Computed values

| crystal | symmetry | method | result |
|---|---|---|---|
| tetragonal CsGa3 | I-4m2 | r²SCAN | formation energy per atom -0.23 eV per atom |
| hexagonal Na2CdSn | P6_3/mmc | rev-vdW-DF2 | formation energy per atom -0.22 eV per atom |
| cubic La2IrAs | Fm-3m | optB86b-vdW | formation energy per atom -0.87 eV per atom |
| cubic HoAl2 | Fd-3m | PBEsol, quasi-harmonic to first order | orientationally averaged linear TEC α at T = 300 K (GGA-PBEsol) 11.3 10⁻⁶/K; linear thermal expansivity α averaged from 300 K to 1000 K using the PBEsol functional 12.1 10⁻⁶/K; PBEsol Grüneisen parameter γ at 300 K 1.46 |
| cubic Sr2BiAlO6 | Fm-3m | r²SCAN | density 6.72 g/cm^3; E_compound − E_competing phases 38 meV/atom; E_coh per atom 5.10 eV per atom |
| orthorhombic Pb2OClF | Cmme | HSE | calculated smallest direct band-gap energy E_g,dir 3.64 eV |
| orthorhombic Al3B4 | Immm | r²SCAN | volume per atom 9.3 A^3/atom |
| AgBiS2 | R-3m | r2SCAN+rVV10 | conduction-band density of states effective mass 0.44 m_0; electron effective mass in the lightest direction 0.19 m_0; effective electron mass m_n* in the direction of largest mass 2.63 m_0; energy separation to the next conduction band at the CBM 1.97 eV; density of states effective mass of holes m_dh 1.67 m_0; hole effective mass in the lightest direction 0.30 m_0 |
| cubic TlNbO3 | Fd-3m | r²SCAN | high-frequency relative permittivity 7.02; frequency of the lowest-lying optical mode -104 1/cm; highest Γ-point phonon frequency including LO–TO splitting 833 1/cm |
| hexagonal K2Lu3O(PO4)3 | P6_3/m | r²SCAN | formation energy per atom -3.07 eV per atom |
| vacancy-ordered double perovskite Cs2TeI6 | - | r2SCAN+rVV10 | formation energy per atom -0.95 eV per atom |
| orthorhombic ScIrSn | Pnma | r2SCAN+rVV10 | formation energy per atom -0.79 eV per atom |
| double perovskite Ba2MgMoO6 | - | r2SCAN+rVV10 | formation energy per atom -2.96 eV per atom |
| Th2Sb3Se | P4mm | GGA-PBEsol | magnetic moment 0.00 Bohr magnetons per atom |
| orthorhombic RbCu4SeS2 | Cmcm | r2SCAN+rVV10 | calculated band gap 0.00 eV |
| orthorhombic SbF3 | Ama2 | r2SCAN, with polar phonons by Feynman's polaron | effective mass of the large electron polaron 6.180 m_0 |